DFT results

MACE-MPA-0 (machine-learned potential) predicts that VMoPt12Pd2 in I4/mmm, no. 139 has an enthalpy of formation of -0.24 eV per atom.
HISS predicts that the Ta4CoSi(101) surface in P4/mcc, no. 124 (3.9 Å film) has a density of states within about 0.2 eV of the Fermi energy of 0.661 states/eV per atom.
PET-OMat-S (machine-learned potential) gives a Sn dopant on a Li site in ferroelectric LN (1 in 8) an energy of substitution of 3.63 eV.
DFT-PBEsol predicts that a neutral Se-on-Te antisite defect in In2TeSe in R-3m, no. 166 (28-atom cell, from the pure elements) has a formation energy E_f of -0.28 eV.
HSE06+D3 predicts that MoW3S4Se4 in Pm, no. 6 has an average distance d_avg from W to the 6 nearest atoms of 2.451 Å and an average distance d_avg from Mo to the 6 nearest atoms of 2.448 Å.
DFT-r2SCAN gives the Hf2NbC3(001) surface in I4/mmm, no. 139 (13.6 Å film) a density of states within about 0.2 eV of the Fermi energy of 0.185 states/eV per atom.
DFT (LDA) predicts that MgBeSe2 in Cm, no. 8 (remark: doubtful) has an electron effective mass of 0.49 m_e.
DFT-PBEsol gives CoPtB2 in C2/m, no. 12 a density of states within about 0.4 eV of the Fermi energy of 0.402 states/eV per atom, a G_Hill of 66.28 GPa, an aggregate Young's modulus Y (VRH) of 185.2 GPa, a highest Γ-point phonon frequency of the simulation cell of 792.3 1/cm, a ν_VRH of 0.397 and a longitudinal sound velocity vl (polycrystalline) of 5.577 km/s.